DFT results

* K3Na2In4I9 (Immm), interstitial H: the study of a defect (r2SCAN+rVV10, against HSE06's band edges, with one trapped carrier's self-interaction removed) formation energy of the defect with the Fermi level at mid-gap, under growth conditions that favour it 1.77 eV
* VFeO4-I: r2SCAN+U surface V_O formation energy 2.67 eV
* AlPS4 (C2/m), no spin: r2SCAN+rVV10 calculated E_gap 2.28 eV
* TiO2 (C2/m, #12), (201)-oriented surface, on: cation: r2SCAN+U E_ad of H2O on a metal(loid) cation -0.88 eV, E_ad of NH3 on a metal(loid) cation -1.12 eV, H2O adsorption energy minus NH3 adsorption energy on a metal/metalloid cation 0.24 eV
* Hf3ZnC2Bi (R3m, #160): DFT (r2SCAN) volume 17.1 Å^3/atom
* GaOCl (Pca2_1, #29): r2SCAN, averaged at 300 K, over all directions avg. m_h* 3.24 m_e
* Mo2Hf3Si4 (P2_12_12_1, #19), (101)-oriented surface: DFT (r2SCAN) workfunction 4.04 eV
* Cu5Na5O6F2 (P2_1/m, #11): DFT (r2SCAN) (remark: the magnetic order is undecided) total magnetic moment per atom 0.11 Bohr magnetons per atom
* La2RbTe3 (P-3m1, #164): DFT (r2SCAN) shear modulus of elasticity 18 GPa, elastic modulus 46 GPa
* ordered Hf2.5Ti8.5SbO24 (P1, #1): hybrid DFT (HSE06) formation energy per atom -3.09 eV per atom
* Ga4La3ClF (R3m, #160): r2SCAN+rVV10 B_0 65 GPa
* IrTa7Nb7ReO40 (P1): r2SCANh calculated E_gap 2.19 eV
* TaS2 (P-6c2, #188): r2SCAN+rVV10 calculated E_gap 0.00 eV
* BaSb2 (P2_1/m, #11): DFT (r2SCAN) total magnetic moment per atom 0.00 Bohr magnetons per atom
* HfRuIrIn (F-43m): DFT (r2SCAN) total magnetic moment per atom 0.00 Bohr magnetons per atom
* ScSi2 (Cmcm): DFT (r2SCAN) mass density 3.32 g/cm^3, energy relative to competing phases 73 meV per atom, cohesive energy per atom 4.96 eV per atom, electronic density of states at the Fermi level N(E_F) 0.35 per eV per atom
* Ni3In2Sb (P6/mmm): DFT (r2SCAN) formation energy per atom -0.17 eV per atom
* GaIrFeTi (F-43m, #216): r2SCAN+rVV10 total magnetic moment per atom 0.00 Bohr magnetons per atom
* PdSe (P4_2/m, #84), (100)-oriented surface: DFT (r2SCAN) workfunction 5.30 eV
* KMg3PdAs3O12 (C2/c, #15): DFT (r2SCAN) formation energy per atom -1.96 eV per atom
* TiPdCl6 (Fdd2, #43): DFT (r2SCAN) formation energy per atom -1.36 eV per atom
* SnPd2La (P2/m, #10): DFT (r2SCAN) volume 22.4 Å^3/atom
* Ge7Se12F4 (P-4, #81), (001)-oriented surface: HSE06, as a correction to r2SCAN+rVV10 ionisation energy (IE) of the most stable crystal face calculated with HSE06 7.84 eV, electron affinity (EA) from the HSE06 hybrid functional 5.29 eV
* B2AsP (I-42d, #122): DFT (r2SCAN) mass density 4.19 g/cm^3, energy relative to competing phases 17 meV per atom, cohesive energy per atom 4.95 eV per atom
* ScBO3 (Cmcm, #63): DFT (r2SCAN) shear modulus of elasticity 111 GPa, elastic modulus 279 GPa
* MgNbRhZn (F-43m), (221) surface: DFT (r2SCAN) (remark: may be polar) specific surface energy 1.94 J/m2
* ordered Ba0.25Sr0.75TiO3 (I4mm, #107): a search for surface states (r2SCAN) (remark: may differ on a face or cut of like energy; a learned potential puts a cut that couldn't be used 0.16 J/m² lower) calculated intrusion of empty surface bands into the bulk gap 0.00 eV, calculated extent of occupied surface states into the band gap 0.11 eV, calculated combined extension of occupied and unoccupied surface states into the gap 0.11 eV
* CsTa18Nb4S4 (P4/mmm): DFT (r2SCAN) area-averaged γ of the equilibrium crystal shape (ECS) 0.62 J/m2, dominant facet family's share of the equilibrium crystal shape (ECS) area 78 %, flatness of the Wulff construction 6.66, elongation of the Wulff polyhedron 1, equilibrium crystal shape (ECS) sphericity Ψ 0.54, formation energy E_f of 5 nm NPs -0.220 eV per atom
* Rh5Ge3 (Pbam), (010) surface: DFT (r2SCAN) workfunction 4.58 eV
* Sn2PdCoTe2 (Pca2_1, #29): DFT (r2SCAN) volume 22.2 Å^3/atom
* Ba4Mn3CrS8O32 (C2, #5): r2SCAN+U shear modulus of elasticity 25 GPa, elastic modulus 59 GPa
* InPd2Na2 (Immm, #71): r2SCAN+rVV10 B_0 48 GPa